r2SCAN+rVV10 run on a-SiO2 surface with an areal OH density of 4.1 × 10¹⁴ cm⁻², reaction O-H* + WF6 → O-WF5* + HF (first ligand exchange), lateral cell size 1.45 nm² (remark: not checked against measurements; one patch of a glass that a learned potential made) finished: reactant adsorption energy (negative if bound) = -0.57 eV, energy of the separated products relative to the separated reactants = 0.14 eV, overall reaction energy at the most favourable site found (isolated reactants → isolated products) = -0.22 eV, reaction energy ΔEr before product desorption, referenced to the separated reactants = -0.40 eV, E_des of the gas-phase product = 0.54 eV
ωB97M-V//r2SCAN+rVV10 with a CCSD(T) cluster correction run on Si(100)-(2×1) passivated with one H per dimer atom (two per dimer), etch step (*Si)2(*SiH)SiH + HF(g) → (*Si)(*SiH)SiHF + *SiH (HF breaking the Si-Si back bond), A = 1.18 nm² per surface cell (remark: not checked against measurements) finished: adsorption energy before reaction (negative if bound) = -0.17 eV, ΔE_rxn (separated reactants → product) = -0.42 eV
ωB97M-V//r2SCAN+rVV10 run on beta-Si3N4 (0001) surface, 6.0 NH2/nm² + 6.0 NH/nm², reaction N-Hf(C5H5)(NMe2)2* + N2H4 → N-Hf(C5H5)(NMe2)(NHNH2)* + HNMe2 (co-reactant's ligand exchange; following N-H* + HfCp(NMe2)3 → N-Hf(C5H5)(NMe2)2* + HNMe2; the grafted Hf is bonded to one NH of the surface), lateral cell area of 1.50 nm² (remark: not checked against measurements) finished: adsorption energy before reaction (negative if bound) = -0.51 eV, overall reaction energy, from separated reactants to separated products = 0.02 eV, reaction energy from separated reactants to separated products, best site found = -0.36 eV, energy of the adsorbed products relative to the separated reactants, before desorption = -0.06 eV, desorption energy of the gas-phase product = 0.07 eV
ωB97M-V//r2SCAN+rVV10 run on Si0.5Ge0.5(100)-(2×1) with one H per dimer atom, etch step (*Ge)(*GeH)(*Si)SiH + HCl(g) → (*Ge)(*Si)SiHCl + *GeH2 (HCl breaking the Si-Ge dimer bond), Si site, starting bonds (Å): H 1.49, Si 2.36, Ge 2.40, Ge 2.45, cell 1.22 nm² (remark: not checked against measurements; one random arrangement of the alloy) finished: adsorption energy before reaction (negative if bound) = -0.17 eV, ΔE_rxn (separated reactants → product) = -0.96 eV
HSE06-D3(BJ)//r2SCAN+rVV10 run on hydroxylated monoclinic HfO2(001) with 7.6 bridging OH/nm², reaction O-Hf(C5H5)(NMe2)2* + H2O → O-Hf(C5H5)(NMe2)(OH)* + HNMe2 (co-reactant's ligand exchange; following O-H* + HfCp(NMe2)3 → O-Hf(C5H5)(NMe2)2* + HNMe2; the grafted Hf is bonded to two O and one OH of the surface), lateral cell area of 1.06 nm² (remark: not checked against measurements) finished: adsorption energy before reaction (negative if bound) = -0.87 eV, overall reaction energy, from separated reactants to separated products = -0.38 eV, reaction energy from separated reactants to separated products, best site found = -1.24 eV, energy of the adsorbed products relative to the separated reactants, before desorption = -1.20 eV, desorption energy of the gas-phase product = 0.82 eV
r2SCAN+rVV10 run on otherwise H-covered 4H-SiC(0001) with bilayer steps, reaction NH3(g) → NH2* + H* (dissociative adsorption) at two neighbouring atoms of a step's edge (bare C and bare C), 2.62 nm² cell (remark: not checked against measurements) finished: adsorption energy before reaction (negative if bound) = -1.12 eV, reaction energy ΔE, separated reactants → product = -2.69 eV
RPBE//r2SCAN+rVV10 run on clean GaN(0001)-2×2 with Ga adatoms, reaction H2O(g) → OH* + H* (dissociative adsorption; OH goes to the Ga rest atom and H to the Ga adatom) at an adatom and the nearest rest atom (bare Ga and bare Ga), 1.05 nm² cell (remark: not checked against measurements) finished: adsorption energy before reaction (negative if bound) = -0.66 eV, reaction energy ΔE, separated reactants → product = -0.99 eV
rev-vdW-DF2//r2SCAN+rVV10 run on bare amorphous InGaZnO4, reaction AlMe3 → AlMe2* + Me* (dissociative adsorption), 1.16 nm² cell (remark: not checked against measurements; one patch of a glass that a learned potential made) finished: reactant adsorption energy (negative if bound) = -2.09 eV, product energy relative to the isolated reactants = -2.95 eV, reaction energy (from the separated reactants to the product, at the best site found) = -3.56 eV